Cs2GdYTe4 in #164 / r2SCAN+rVV10 / magnetization M: 0.00 μB/atom
Mg2TiIr5B2 in #127 / DFT-r2SCAN / bare Drude plasma energy: 3.85 eV / minimum principal-axis bare plasma energy ħω_p,min: 3.11 eV / energy of the lowest plasmon mode: 17.70 eV / solar absorptivity of the opaque material: 49 % / T_vis of a 10 nm film: 24 % / width of the hyperbolic frequency range: 0.00 eV
LaCoAsN in P4/nmm / DFT-r2SCAN / imaginary part of the interband dielectric function at 0.5 eV: 5.5 / imaginary part of the interband dielectric function at 0.75 eV: 3.7 / imaginary part of the interband dielectric function at 1 eV: 4.1 / imaginary part of the interband dielectric function at 1.25 eV: 4.1 / imaginary part of the interband dielectric function at 1.5 eV: 5.7 / imaginary part of the interband dielectric function at 2 eV: 5.4
ThMgPd2Ge2 in #164 / DFT-r2SCAN / Vzz(Ge): 4.93 ×10²¹ V/m² / ηQ(Ge): 0.00 / size of the Ge NMR quadrupolar coupling CQ: 23.4 MHz / highest pure quadrupole resonance frequency of germanium: 3.90 MHz
NiPdAs in P4/nmm / DFT-r2SCAN / Vzz(Ni): 0.68 ×10²¹ V/m² / ηQ(Ni): 0.00 / size of the Ni NMR quadrupolar coupling CQ: 2.68 MHz / highest pure quadrupole resonance frequency of nickel: 1.34 MHz / Vzz(As): -4.83 ×10²¹ V/m² / ηQ(As): 0.00
Ca3Cu2Ge4 in #12 / DFT-r2SCAN / bare Drude plasma energy: 3.50 eV / minimum principal-axis bare plasma energy ħω_p,min: 2.17 eV / energy of the lowest plasmon mode: 14.19 eV / solar absorptivity of the opaque material: 53 % / T_vis of a 10 nm film: 33 % / width of the hyperbolic frequency range: 0.00 eV
MnNi2Zn in #225 / DFT-r2SCAN / average QTAIM atomic volume of Mn: 10.8 Å^3 / average QTAIM atomic volume of Ni: 12.7 Å^3 / average QTAIM atomic volume of Zn: 11.4 Å^3
YRu4Sn6 in #121 / DFT-r2SCAN / real dielectric function ε1(633 nm): 11 / imaginary dielectric function ε2(633 nm): 15
CuAgAuIn in F-43m / DFT-r2SCAN (remark: elastically unstable) / stiffness matrix element C11: 110 GPa / stiffness matrix element C12: 118 GPa / stiffness matrix element C44: 46.0 GPa
NiRhZn4 in #12 / DFT-r2SCAN / ρλ along the worst axis: 19.0 ×10⁻¹⁶ Ω m²
Sr4CrRuO8 in #65 / r2SCAN+U / convex hull distance ΔE_hull: 0.0 meV/atom / crystallographic density Dx: 5.58 g/cm^3
SrPd4Ag in F-43m / DFT-r2SCAN / g(EF): 0.60 per eV per atom
EuSn2P2 in #166 / r2SCAN+rVV10 / magnetization: 0.66 T / spin polarisation P(EF): 78 %
KMnBr5 in #2 / r2SCAN+U+rVV10 / Br–Br nearest-neighbor distance: 2.40 angstrom / minimum manganese–bromine bond distance d_min: 2.44 angstrom / minimum potassium–bromine bond distance d_min: 3.34 angstrom
KNp2Br6 in C2/m / r2SCAN+rVV10 / magnetization M: 1.00 μB/atom
C4H10CdCl4F6N2 in #15 / r2SCAN+rVV10 / CBM effective mass: 0.87 mₑ